formula, symmetry, case, lab value, theory, remark, calculated band gap [eV]
SnPb₃Se₄, "C2/m, monoclinic", "(010) surface plane, 4.3 Å thick", -, DFT-HSE06, -, 1.95
RuPdGa2, Fm-3m, "(110) surface, 8.5 Å film", -, HSEsol, -, 0.00
Zn₂Ca₂AsPH₂, "Cm, monoclinic", -, -, DFT-HSE06, -, 1.66
PbSr₂Ge₂, "Cmmm, orthorhombic", -, -, DFT-PBEsol, -, 0.00
CsICl₆, "R3̄m, rhombohedral", "(112̄0) surface plane, 20.0 Å thick", -, DFT-HSE06, -, 3.07
vacancy-ordered double perovskite HfCs₂Br₆, -, -, -, DFT-r2SCAN, -, 3.68
NiCu₄, "I4/m, tetragonal", -, "Cu0.8Ni0.2 (alloy): band gap = 0 eV (metallic, no gap)", DFT (LDA), -, 0.00
Ba₂Se₃, "P1̄, triclinic", "(001) surface plane, 13.0 Å thick", -, DFT-r2SCAN, -, 2.03
CaGe2As2, R-3m, "sheet, 3 layers", -, DFT-HSE06, doubtful: the gap is so narrow that the bands may be crossed or inverted, 0.11
GdO₂, "C2/m, monoclinic", "(010) surface plane, 3.9 Å thick", -, DFT-HSE06, -, 4.45
Pd₂Pt₃Ba₈, "C2/m, monoclinic", "(110) surface plane, 7.6 Å thick", -, HISS, -, 0.00
GaZn₄Ba₅, "P4/mmm, tetragonal", "(110) surface plane, 11.3 Å thick", -, HISS, -, 0.00
LuFrS₂, "P6₃/mmc, hexagonal", "(112̄0) surface plane, 4.0 Å thick", -, HSE12, -, 4.08
Ti2Se3, R-3c, "(10-11) surface, 10.3 Å film", -, DFT-PBEsol, -, 0.00
Cr₂W₃V₃, -, "(010)-oriented film, ~8 Å thick ({110} of the parent tetragonal lattice)", -, DFT-HSE06, -, 0.00
BiZnMg, "C2/m, monoclinic", "2D slab, thickness of 2 layers", -, HSE06+D3(BJ), -, 0.00
YAgCuIn, F-43m, "(110) surface, 9.5 Å film", -, DFT-r2SCAN, -, 0.00
zinc-blende MnTe, -, -, "MnTe (zincblende, F-43m): band gap = 3.2 eV (film)", revTPSS, -, 0.28
AgPt, "P4/nmm, tetragonal", "(110) surface plane, 3.9 Å thick", -, DFT-HSE06, -, 0.00
MoV₁₀, "C2/m, monoclinic", -, -, HISS, -, 0.00
Cu₅YLa₄, "P4/mmm, tetragonal", "(110) surface plane, 7.5 Å thick", -, HSEsol, -, 0.00
Zn₃Au₃Ca, "P6₃/m, hexagonal", "(0001) surface plane, 6.3 Å thick", -, DFT-r2SCAN, -, 0.00
PdCrP, "P6̄2m, hexagonal", "(101̄0) surface plane, 16.4 Å thick", -, HISS, -, 0.00
Al₄P₂BiAs, "I4̄, tetragonal", -, -, DFT-HSE06, -, 1.53
Mo₈WNb₃, "Immm, orthorhombic", "(001) surface plane, 9.5 Å thick", -, r2SCAN+SOC, -, 0.00
Sc₂Te₃, "Fddd, orthorhombic", "(001) surface plane, 12.2 Å thick", -, DFT-HSE06, -, 1.33
Fe2Co2Ni, R3m, "(11-20) surface, 7.4 Å film", -, DFT-r2SCAN, -, 0.00
VTi₂Si₃, "Amm2, orthorhombic", "(010) surface plane, 5.6 Å thick", -, HISS, -, 0.00
GaZnPdRh, "F4̄3m, cubic", "(110) surface plane, 4.2 Å thick", -, vdW-DF3-opt1, -, 0.00
ordered W₀.₅Mo₀.₅Ge, -, "(112̄0)-oriented film, around 10 angstroms thick, outermost germanium swapped out for arsenic", -, DFT-HSE06, -, 0.00
HfCa₆O₈, "Fm3̄m, cubic", -, -, DFT-HSE06, -, 5.67
GaPtBa₂, "R3m, rhombohedral", "(112̄0) surface plane, 4.5 Å thick", -, DFT-r2SCAN, -, 0.00